Simulation summary

rev-vdW-DF2 predicts that Sc3AlO (space group #194) has a mean density of states in a window of roughly ±0.2 eV centred on EF of 1.062 states/eV per atom. GGA-PBEsol predicts that CuZr2 (space group #12) (at 5 GPa) has a mean density of states in a window of roughly ±0.2 eV centred on EF of 0.963 states/eV per atom. GGA-PBEsol predicts that L11 PtCu (space group #166) (+1.5% biaxial strain in the (11-20) plane) has a mean density of states in a window of roughly ±0.2 eV centred on EF of 0.433 states/eV per atom, an average band velocity magnitude at EF of 7.387 10⁵ m/s, a strain energy per atom of 7.371 meV atom⁻¹ and an average in-plane stress (tensile positive) of 5.745 GPa. HSE06 predicts that MnPd2Pb (space group Fm-3m) has a mean density of states in a window of roughly ±0.2 eV centred on EF of 0.339 states/eV per atom, a spin polarisation near the Fermi level of -1.78 % and a largest local magnetic moment (spin contribution) of 4.565 μ_B. HISS gives RuRhCdSn (space group #216) (on the lattice of RuRhZnSn) a mean density of states in a window of roughly ±0.2 eV centred on EF of 0.207 states/eV per atom and an average band velocity magnitude at EF of 10.73 10⁵ m/s. HSE06 gives TaCoRh (space group #12) (-1.5% biaxial strain in the (001) plane, other dimensions held) a mean density of states in a window of roughly ±0.2 eV centred on EF of 0.403 states/eV per atom, a strain energy per atom of 12.77 meV atom⁻¹ and an average in-plane stress (tensile positive) of -10.37 GPa. LDA predicts that Nb2GaC MAX phase (-0.75% biaxial strain in the (0001) plane) has a mean density of states in a window of roughly ±0.2 eV centred on EF of 0.430 states/eV per atom. OFR2 gives Ni2B (space group #140) (-1.2% uniaxial strain along [001]) a mean density of states in a window of roughly ±0.2 eV centred on EF of 0.619 states/eV per atom, a strain energy per atom of 1.202 meV atom⁻¹ and a longitudinal stress in uniaxial tension (+) or compression (−) of -3.550 GPa. rSCAN gives Y2Si3 (space group #44) a mean density of states in a window of roughly ±0.2 eV centred on EF of 0.295 states/eV per atom. r2SCAN+SOC predicts that Ir2B (space group #194) has a mean density of states in a window of roughly ±0.2 eV centred on EF of 0.629 states/eV per atom. HSE06 predicts that Ta4GaC2P (space group #187) has a mean density of states in a window of roughly ±0.2 eV centred on EF of 0.274 states/eV per atom, a polycrystalline shear modulus in the Voigt-Reuss-Hill approximation of 143.7 GPa, an E_Hill of 355.8 GPa, a second-order elastic constant C11 of 387.6 GPa, a second-order elastic constant C12 of 108.0 GPa and a second-order elastic constant C13 of 173.6 GPa. GGA-PBEsol predicts that ZrCu2Ni2Ga (space group #44) (-0.5% biaxial strain in the (001) plane) has a mean density of states in a window of roughly ±0.2 eV centred on EF of 0.705 states/eV per atom, a strain energy per atom of 0.413 meV atom⁻¹ and an average in-plane stress (tensile positive) of -1.004 GPa. GGA-PBEsol gives Si4GeSn3 (space group #35) (+1.5% biaxial strain in the (001) plane) a mean density of states in a window of roughly ±0.2 eV centred on EF of 0.036 states/eV per atom, a strain energy per atom of 3.706 meV atom⁻¹ and an average in-plane stress (tensile positive) of 1.544 GPa. r²SCAN gives MoNi (space group #51) a mean density of states in a window of roughly ±0.2 eV centred on EF of 0.843 states/eV per atom and an average band velocity magnitude at EF of 3.371 10⁵ m/s. HSE06 predicts that Zn2ScPd3 (space group #123) (on the lattice of Mg2ScPd3) has a mean density of states in a window of roughly ±0.2 eV centred on EF of 0.343 states/eV per atom. r²SCAN predicts that Ti2MoPd (space group Fm-3m) has a mean density of states in a window of roughly ±0.2 eV centred on EF of 0.404 states/eV per atom, an average band velocity magnitude at EF of 3.776 10⁵ m/s, a direction-averaged ωp of 3.507 eV and a ρ × λ (directional average) of 17.10 10⁻¹⁶ Ω m². rev-vdW-DF2 gives rock salt CdO (-2.25% biaxial strain in the (110) plane) a mean density of states in a window of roughly ±0.2 eV centred on EF of 0.201 states/eV per atom, an average band velocity magnitude at EF of 2.243 10⁵ m/s, a strain energy per atom of 8.320 meV atom⁻¹ and an average in-plane stress (tensile positive) of -4.461 GPa. optB88-vdW gives LaCd2 (space group #227) a mean density of states in a window of roughly ±0.2 eV centred on EF of 0.672 states/eV per atom. LDA gives B5N3As2 (space group #44) (on the lattice of B5N3P2) a mean density of states in a window of roughly ±0.2 eV centred on EF of 0.034 states/eV per atom. optB88-vdW gives K3NaN4Br2 (space group #8) a mean density of states in a window of roughly ±0.2 eV centred on EF of 0.568 states/eV per atom. r²SCAN predicts that TiFe2Co2Au (space group #44) (remark: doubtful) has a mean density of states in a window of roughly ±0.2 eV centred on EF of 0.545 states/eV per atom, a spin polarisation near the Fermi level of -33.10 % and a largest local magnetic moment (spin contribution) of 2.796 μ_B. SCAN predicts that Hg3SnSeTe3 (space group #123) (on the lattice of Pb3SnSeTe3) has a mean density of states in a window of roughly ±0.2 eV centred on EF of 0.560 states/eV per atom. GGA-PBEsol predicts that SnGe4 (space group #160) (at 6 GPa) (remark: doubtful: the average over energy may be far from the value at the Fermi level itself, and can even change the other way) has a mean density of states in a window of roughly ±0.2 eV centred on EF of 0.060 states/eV per atom. r²SCAN predicts that MgPd5 (space group #65) (at 3 GPa) has a mean density of states in a window of roughly ±0.2 eV centred on EF of 0.943 states/eV per atom. HSE06+D3(BJ) predicts that ReWS3Se (space group #156) has a mean density of states in a window of roughly ±0.2 eV centred on EF of 0.344 states/eV per atom, a polycrystalline shear modulus in the Voigt-Reuss-Hill approximation of 51.66 GPa, an E_Hill of 125.8 GPa, a second-order elastic constant C11 of 224.2 GPa, a second-order elastic constant C12 of 26.97 GPa and a second-order elastic constant C13 of 36.00 GPa. WC gives BaTeSe2 (space group #99) (-2% biaxial strain in the (001) plane) (remark: doubtful: the k-points may have missed a band edge, or a crossing of bands) a mean density of states in a window of roughly ±0.2 eV centred on EF of 0.010 states/eV per atom. r²SCAN gives V4WC4 (space group #87) a mean density of states in a window of roughly ±0.2 eV centred on EF of 0.480 states/eV per atom. LDA predicts that TaPd2P2 (space group #164) has a mean density of states in a window of roughly ±0.2 eV centred on EF of 0.465 states/eV per atom. LDA predicts that V3S3SeTe2 (space group #8) has a mean density of states in a window of roughly ±0.2 eV centred on EF of 1.044 states/eV per atom and a largest local magnetic moment (spin contribution) of 0.000 μ_B. mBEEF predicts that orthorhombic PtSi has a mean density of states in a window of roughly ±0.2 eV centred on EF of 0.218 states/eV per atom. optB86b-vdW gives SrZnInSi2 (space group Imm2) a mean density of states in a window of roughly ±0.2 eV centred on EF of 0.236 states/eV per atom. r²SCAN predicts that CsKAl2Pb2 (space group P4mm) (remark: doubtful) has a mean density of states in a window of roughly ±0.2 eV centred on EF of 0.130 states/eV per atom.